Calculated properties

[r2SCAN50] Rb2ZrSb2 (Ibam, no. 72): theoretical band gap = 2.74 eV
[r2SCAN] MoNiSi (Pnma, no. 62): density of states N(E) averaged over approximately E_F ± 0.4 eV = 0.669 states/eV per atom
[vdW-DF2] Cd3Zn2Se4Te (R3m, no. 160), neutral missing zinc atom (next to 3 Se and 1 Te), 40-atom cell, from the pure elements (remark: doubtful: it includes the strain energy of another functional's geometry): E_f = 1.58 eV
[LDA] Ca3Hf2TaN6 (C2/m), Zr substituting for Hf, 1 in 6 (remark: doubtful: it includes the strain energy of another functional's geometry): energy of substitution = 0.24 eV
[r2SCAN+SOC] In3Ga3PSb5 (Cm), Cd substituting for In (next to 1 P and 3 Sb), 1 in 9 (remark: doubtful: it includes the strain energy of another functional's geometry): energy of substitution = 0.41 eV
[PBEsol+U] fluorite NpO2(110) surface, 3.8 Å film: net magnetization = 1.00 μB/atom
[TASK] WC-type HfS(11-20) surface (P-6m2, no. 187), 6.7 Å film: ionization potential (IP) = 2.71 eV
[r2SCAN] GdAgCu4 (F-43m, no. 216), copper-site gold, 1 in 16: density of states N(E) averaged over approximately E_F ± 0.4 eV = 0.447 states/eV per atom, spin polarization ratio near the Fermi energy = -7.31 %, total spin moment per cell = 29.54 μB, largest local magnetic moment (spin contribution) = 6.852 μB
[HSE06] BaIn2Po4 (I422, no. 97): theoretical band gap = 0.89 eV
[r2SCAN] FePTe (P21/c): cell volume per atom = 16.6 Å3/atom
[HSE06] Au3Ag3In2 (P3m1), (11-20) surface, 7.4 Å film (remark: doubtful: it includes the strain energy of another functional's geometry): surface energy σ = 0.56 J m⁻²
[r2SCAN+D3(BJ)-ATM] Ca2AgZn4Ge3 (P-4m2, no. 115), neutral missing germanium atom (5-fold site), 30-atom cell: density of states N(E) averaged over approximately E_F ± 0.4 eV = 0.236 states/eV per atom
[HSE06] Ta5GaB2 (Fmmm, no. 69), boron-site carbon, 1 in 8: density of states N(E) averaged over approximately E_F ± 0.4 eV = 0.315 states/eV per atom
[r2SCAN] ordered CdS0.2Te0.8 (I-4m2, no. 119), sulfur-site chlorine, 1 in 5: unit-cell parameter a = 4.587 Å, lattice parameter c = 31.89 Å, average bond length at the dopant site (4 nearest neighbors) = 2.901 Å, ΔV_atom/V_atom = 1.500 %
[PET-OMAD-S (machine-learned potential)] Pd6CuZn2(100) surface (Fmmm, no. 69), 6.0 Å film: surface energy σ = 1.69 J m⁻²
[MS-B86bl] Sr2Cu4GeP3 (P-4m2, no. 115): density of states N(E) averaged over approximately E_F ± 0.4 eV = 0.295 states/eV per atom